| Formula | System | Functional | Remark | Result |
|---|---|---|---|---|
| C54 TiSi2(001)/3C-SiC(111) (Si-terminated) coincidence interface with Ru at a substitutional Ti site | substituting for Ti 1.5 Å from the interface plane, one solute atom per 0.59 nm², matched at 3:7 surface cells, rotated by 10.7°, SiC strained by 1.6% and 1%, with a the shortest axis and c the longest | r2SCAN | not checked against measurements; an idealized interface, with no sites tried inside the SiC | segregation energy from a substitutional site in bulk TiSi2 (negative if bound) 0.00 eV |
| Cl substituting for Si at the coincidence interface of C54 TiSi2(001) with bcc Ta(110) | one solute atom per 1.18 nm², matched at 6:15 surface cells, rotated by 10.7°, Ta strained by 1.6% and 0.2%, with a the shortest axis and c the longest | RPBE | not checked against measurements; an idealized interface, with no sites tried inside the Ta | segregation energy from a substitutional site in bulk TiSi2 (negative if bound) (most stable site) -0.97 eV |
| B substituting for Si at the metastable form of the coincidence interface of C54 TiSi2(001) with N-terminated TiN(111) | one solute atom per 1.38 nm², matched at 7:19 surface cells, rotated by 4.2°, TiN strained by -3.1% and -3.6%, with a the shortest axis and c the longest | r2SCAN | not checked against measurements; an idealized interface, with no sites tried inside the TiN; the clean interface may be only metastable; the solute relaxes over 1 Å off that site | segregation energy from a substitutional site in bulk TiSi2 (negative if bound) (most stable site) -1.69 eV |
| Mn_Ti substitutional defect at the (113) twin boundary in C54-type TiSi2 | substituting on the most compressed Ti site, one solute atom per 0.72 nm², with a the shortest axis and c the longest | r2SCAN | not checked against measurements | segregation energy from a substitutional site in bulk TiSi2 (negative if bound) 0.05 eV |